Calculated properties

LDA gives Sc2AsPO6 (R3m) a θ_D from the mean sound velocity of 408.2 K. HSE06 gives Ta5V (Cmmm) a lowest Γ-point phonon frequency excluding acoustic modes (imaginary reported as negative) of 77.09 cm^-1.